rhombohedral FeTeI$_7$ in R3m, no. 160 by PBE -> ρ$_{calc}$ 3.75 g/cm3, formation energy with respect to competing phases 15 meV per atom, cohesive energy 1.97 eV per atom
Cs2NaSe2 in I4/mmm by PBE -> ρ$_{calc}$ 3.83 g/cm3, formation energy with respect to competing phases 42 meV per atom, cohesive energy 2.57 eV per atom
orthorhombic BiTeI in Pnma, no. 62 by r²SCAN+D3 -> ρ$_{calc}$ 6.88 g/cm3, formation energy with respect to competing phases 36 meV per atom; vs lab value: BiTeI (P3m1): density 6.91 g/cm³ (experimental density)
rhombohedral NpTc$_2$ in R-3m, no. 166 by r2SCAN -> ρ$_{calc}$ 13.24 g/cm3, formation energy with respect to competing phases 33 meV per atom, cohesive energy 5.65 eV per atom, density of states at the Fermi level 1.46 per eV per atom
CsRbAu2 in Amm2 by r2SCAN -> ρ$_{calc}$ 6.66 g/cm3, formation energy with respect to competing phases 3 meV per atom, cohesive energy 2.41 eV per atom
Ba3Bi2Te2S4 in R-3m by r²SCAN+rVV10 -> ρ$_{calc}$ 5.67 g/cm3, formation energy with respect to competing phases 30 meV per atom, cohesive energy 4.11 eV per atom
TcCo3P2 in Pmc21 by r²SCAN+rVV10 -> ρ$_{calc}$ 8.40 g/cm3, cohesive energy 5.27 eV per atom, density of states at the Fermi level 0.602 per eV per atom
tetragonal Mn$_5$Co$_3$As$_2$ in P4$_2$/mmc, no. 131 by r2SCAN -> ρ$_{calc}$ 7.35 g/cm3, cohesive energy 3.87 eV per atom, density of states at the Fermi level 0.24 per eV per atom
Mg2Hf2Zr3O12 in P1 by PBE -> ρ$_{calc}$ 6.48 g/cm3, formation energy with respect to competing phases 27 meV per atom, cohesive energy 7.04 eV per atom
orthorhombic NaLiScF$_5$ in Cmc2$_1$, no. 36 by r2SCAN -> ρ$_{calc}$ 2.54 g/cm3, formation energy with respect to competing phases 51 meV per atom, cohesive energy 5.02 eV per atom
triclinic Na$_3$Li$_2$Au$_3$O$_4$ in P1, no. 1 by r2SCAN -> ρ$_{calc}$ 6.43 g/cm3, cohesive energy 3.47 eV per atom
FeCoB in P4/mbm by r2SCAN -> ρ$_{calc}$ 7.84 g/cm3, formation energy with respect to competing phases 47 meV per atom, cohesive energy 5.40 eV per atom, density of states at the Fermi level 0.68 per eV per atom
Sc2Ni3Si in P63/mmc by r2SCAN -> ρ$_{calc}$ 5.98 g/cm3, formation energy with respect to competing phases -37 meV per atom, cohesive energy 5.18 eV per atom, density of states at the Fermi level 0.45 per eV per atom
SrGdPt2As2 in P-3m1 by r2SCAN -> ρ$_{calc}$ 9.79 g/cm3, formation energy with respect to competing phases -12 meV per atom, cohesive energy 5.09 eV per atom, density of states at the Fermi level 0.22 per eV per atom
Ruddlesden-Popper Sr$_3$Cr$_2$O$_7$ by r2SCAN -> ρ$_{calc}$ 5.47 g/cm3, cohesive energy 5.44 eV per atom, density of states at the Fermi level 0.46 per eV per atom
hexagonal SrNb$_3$O$_6$ in P-62m, no. 189 by r2SCAN -> ρ$_{calc}$ 5.43 g/cm3, formation energy with respect to competing phases 11 meV per atom, cohesive energy 6.68 eV per atom, density of states at the Fermi level 0.17 per eV per atom
SrCaFe4As4 in Cmmm by r2SCAN -> ρ$_{calc}$ 5.60 g/cm3, formation energy with respect to competing phases 4 meV per atom, cohesive energy 4.01 eV per atom, density of states at the Fermi level 0.10 per eV per atom
orthorhombic Sr$_2$ZnF$_6$ in Cmce, no. 64 by r2SCAN -> ρ$_{calc}$ 4.90 g/cm3, formation energy with respect to competing phases 42 meV per atom, cohesive energy 4.80 eV per atom
orthorhombic CaRhBi in Pnma, no. 62 by r2SCAN -> ρ$_{calc}$ 8.43 g/cm3, formation energy with respect to competing phases 20 meV per atom, cohesive energy 3.92 eV per atom, density of states at the Fermi level 0.51 per eV per atom
hexagonal CsFeSiO$_4$ in P6$_3$, no. 173 by r²SCAN+U -> ρ$_{calc}$ 3.87 g/cm3
trigonal LaMnRuO$_6$ in P312, no. 149 by r2SCAN -> ρ$_{calc}$ 5.63 g/cm3, formation energy with respect to competing phases -45 meV per atom, cohesive energy 5.61 eV per atom
chalcopyrite MgSiP$_2$ by r²SCAN+rVV10 -> ρ$_{calc}$ 2.29 g/cm3, formation energy with respect to competing phases -78 meV per atom, cohesive energy 3.95 eV per atom; vs lab value: density 2.29 g/cm³ (chalcopyrite, from lattice constants)
PH2F3 in Cmc21 by r²SCAN+D4 -> ρ$_{calc}$ 2.24 g/cm3
rhombohedral RbBe$_2$(BO$_3$)F$_2$ in R-3c, no. 167 by r2SCAN -> ρ$_{calc}$ 2.96 g/cm3, formation energy with respect to competing phases -31 meV per atom, cohesive energy 5.80 eV per atom
cubic Cs$_2$PtI$_6$ in Fm-3m, no. 225 by r2SCAN -> ρ$_{calc}$ 5.25 g/cm3, formation energy with respect to competing phases -77 meV per atom, cohesive energy 2.59 eV per atom
Na2HgS2 in I4/mmm by r2SCAN -> ρ$_{calc}$ 2.86 g/cm3, cohesive energy 2.60 eV per atom
Co2Pd2Be in I4/mmm by r2SCAN -> ρ$_{calc}$ 9.52 g/cm3, formation energy with respect to competing phases 284 meV per atom, cohesive energy 4.30 eV per atom, density of states at the Fermi level 0.61 per eV per atom
CaTi2Ga4 in I4/mmm by r2SCAN -> ρ$_{calc}$ 5.49 g/cm3, formation energy with respect to competing phases 63 meV per atom, cohesive energy 3.75 eV per atom, density of states at the Fermi level 0.58 per eV per atom
LiIO3 in Pna21 by PBE -> ρ$_{calc}$ 3.95 g/cm3, formation energy with respect to competing phases 7 meV per atom, cohesive energy 3.39 eV per atom; vs lab value: LiIO3 (α, hexagonal, P63): density 4.5 g/cm³ (293 K)
monoclinic Li$_2$ReO$_3$ in C2/m, no. 12 by r2SCAN -> ρ$_{calc}$ 7.99 g/cm3, formation energy with respect to competing phases 20 meV per atom, cohesive energy 5.15 eV per atom
trigonal CuAlS$_2$ in P3m1, no. 156 by r²SCAN+rVV10 -> ρ$_{calc}$ 3.95 g/cm3, formation energy with respect to competing phases 126 meV per atom, cohesive energy 4.35 eV per atom; vs lab value: CuAlS2 (chalcopyrite, I-42d): density 3.47 g/cm³
monoclinic Rb$_3$Gd$_2$O$_5$ in P2/m, no. 10 by r2SCAN -> ρ$_{calc}$ 4.90 g/cm3, formation energy with respect to competing phases 71 meV per atom, cohesive energy 4.89 eV per atom